Calculated properties

Q: What does HSE06 hybrid DFT give for a (100)-oriented Hf₄Se surface (I-42d, No. 122) (4.1 Å thin film) (remark: doubtful: it includes the strain energy of another functional's geometry)?
A: The surface formation energy is 1.84 J m-2.

Q: What does optB88-vdW give for Cl at the Se position (Cl_{Se}) (site 1 of 3) in Sn₂NbS₃Se₃ (P3m1, No. 156) (on 1 of 12 sublattice sites) (remark: doubtful: the average over energy may be far from the value at the Fermi level itself, and can even change the other way)?
A: The density of states within about 0.4 eV of the Fermi energy is 0.236 states/eV per atom.

Q: What does HSE06 hybrid DFT give for BiSn₅Y₈ (I-4, No. 82)?
A: The density of states within about 0.4 eV of the Fermi energy is 0.604 states/eV per atom.

Q: What does rVV10 give for an isolated sheet of PdCr₂Te₆ (P-31m, No. 162) (2-layer-thick film)?
A: The cleaving energy is 0.62 J m-2.

Task: estimate the r2SCAN meta-GGA result for HgCd₃Se₃S (Amm2, No. 38).
Answer: V/N 28.2 Å³ per atom

Q: What does rVV10 give for a sheet of W3Mo2S7Se3 (Cm) (2 layers)?
A: The hole effective mass mh* harmonically averaged over directions is 1.134 m_0.

Task: estimate the HSE06 hybrid DFT result for Sn₄Ir (P4/nbm, No. 125).
Answer: density of states within about 0.2 eV of the Fermi energy 0.269 states/eV per atom

Task: estimate the OFR2 result for Ga₄Al₂Co₅ (Imm2, No. 44).
Answer: density of states within about 0.4 eV of the Fermi energy 0.483 states/eV per atom

Q: What does EAM (force field) give for WTa₃ (P4/mmm, No. 123)?
A: The Debye temperature from elastic constants is 280.9 K.

Q: What does DFT (PBEsol) give for a (110)-oriented CuNiCoTi surface (P4mm, No. 99) (8.4 Å thin film)?
A: The density of states within about 0.2 eV of the Fermi energy is 0.819 states/eV per atom, the spin polarization near the Fermi level is -25.05 % and the max. atomic spin moment ms is 0.510 μ_B.

Q: What does r2SCAN meta-GGA give for a neutral Ti vacancy (V_{Ti}) (8-fold site) in Ti₂Ge (P4/nmm, No. 129) (24-atom supercell)?
A: The density of states within about 0.4 eV of the Fermi energy is 0.852 states/eV per atom.

Task: estimate the r2SCAN meta-GGA result for Li at the Cu position (Li_{Cu}) (next to 2 Al, 6 Cu and 4 Pt) in AlCu₅Pt₄ (P-1, No. 2) (on 1 of 15 sublattice sites).
Answer: length of lattice vector a 4.409 angstrom, b-axis length 5.271 angstrom, c-axis length 6.165 angstrom, ⟨d⟩ from the doped site to its 12 NNs 2.652 angstrom and change in average atomic volume 0.162 %

Task: estimate the DD-PBE0 result for P at the O position (P_{O}) in AuLi₅O₄ (C2/m, No. 12) (on 1 of 16 sublattice sites).
Answer: calculated maximum bandgap in the neighbourhood of the Fermi energy 2.649 eV, calculated E_gap (HOMO-LUMO) 2.649 eV, M_tot per cell 1 μ_B and max. atomic spin moment ms 0.417 μ_B

Q: What does HSE06 hybrid DFT give for S substituting for Br (site 2 of 2) in Fr5AuBr4 (Fmmm) (1 in 12)?
A: The length of lattice vector a is 7.531 angstrom, the b-axis length is 7.502 angstrom, the c-axis length is 37.42 angstrom and the change in average atomic volume is -0.047 %.

Q: What does AM05 give for the (101) surface of InGa2Te4 (I-42m) (16.3 Å film)?
A: The density of states within about 0.2 eV of the Fermi energy is 0.417 states/eV per atom.

Q: What does HSE06 hybrid DFT give for Bi₂La₄AsN₂ (C2/m, No. 12) (remark: doubtful: it includes the strain energy of another functional's geometry)?
A: The formation enthalpy is -1.31 eV per atom.

Task: estimate the HSE06 hybrid DFT result for a (101)-oriented Ir₃Si surface (I4/mcm, No. 140) (10.9 Å thin film).
Answer: density of states within about 0.2 eV of the Fermi energy 0.439 states/eV per atom

Task: estimate the r²SCAN+rVV10 result for a neutral Cu antisite on the Y site (Cu_{Y}) in CuNi₃Y₂ (P6₃/mmc, No. 194) (36-atom supercell, referenced to the pure elements) (remark: doubtful: it includes the strain energy of another functional's geometry).
Answer: E_f 0.57 eV

Q: What does HSE06 hybrid DFT give for an isolated sheet of MnTe₂ (P-3m1, No. 164) (2-layer-thick film)?
A: The density of states within about 0.2 eV of the Fermi energy is 0.407 states/eV per atom, the spin polarization near the Fermi level is 78.83 % and the max. atomic spin moment ms is 4.030 μ_B.

Task: estimate the DFT (PBEsol) result for Al₂Fe₆B (P-62m, No. 189).
Answer: length of lattice vector a 6.361 angstrom, c-axis length 2.810 angstrom, calculated density 6.744 g cm⁻³, average nearest-neighbor distance 2.245 angstrom and Al–neighbour distance averaged over the 9 closest atoms 2.466 angstrom

Task: estimate the PET-MAD-S 1.6 (machine-learned potential) result for Zn₄ScLa₃ (P4/mmm, No. 123).
Answer: B0 50 GPa

Task: estimate the HSE06 hybrid DFT result for a neutral Y vacancy (V_{Y}) (12-fold site) in RuY₆Sb₂ (P-62m, No. 189) (27-atom supercell).
Answer: density of states within about 0.4 eV of the Fermi energy 0.665 states/eV per atom

Q: What does vdW-DF-C09 give for MgZnGeO4 (Imma)?
A: The me* is 0.26 m_0.

Task: estimate the HSE06 hybrid DFT result for neutral H in an interstitial position (Hᵢ) in Mo₅W₆Nb (Immm, No. 71) (24-atom supercell).
Answer: density of states within about 0.4 eV of the Fermi energy 0.344 states/eV per atom

Q: What does DFT (PBEsol) give for the (001) surface of HT-TiPtGe (Pnma) (15.0 Å film)?
A: The surface formation energy is 2.19 J m-2.

Q: What does DFT-LDA give for the (110) surface of Ga2SnTe (I-42d) (10.9 Å film)?
A: The electron affinity is 4.14 eV.

Q: What does optB88-vdW give for a neutral Sr vacancy (V_{Sr}) in Ga₄IrRu₂Sr (R-3m, No. 166) (32-atom supercell)?
A: The density of states within about 0.4 eV of the Fermi energy is 0.563 states/eV per atom.

Q: What does DFT (PBEsol) give for a neutral native Al interstitial (Alᵢ) in AlGa₃Y₄ (Pmm2, No. 25) (32-atom supercell) (remark: doubtful: a label or description may not fit the structure that was computed)?
A: The density of states within about 0.4 eV of the Fermi energy is 0.807 states/eV per atom.

Q: What does MACE-MPA-0 (machine-learned potential) give for Ag₄RhSc₅ (P4/mmm, No. 123)?
A: The lowest Γ-point phonon frequency excluding acoustic modes (imaginary reported as negative) is 43.68 1/cm.

Task: estimate the PET-OMat-S (machine-learned potential) result for ZnSnPSb (Cc) (remark: without LO-TO splitting).
Answer: highest Γ-point phonon frequency 305 1/cm

Task: estimate the HSE06 hybrid DFT result for a (10-11)-oriented Ga₆Cu₈Ni surface (R-3, No. 148) (11.0 Å thin film).
Answer: calculated E_gap 0.00 eV

Q: What does DFT-LDA give for a (10-10)-oriented Al₄GaFe₇ surface (P-3m1, No. 164) (10.5 Å thin film)?
A: The electron work function is 4.30 eV.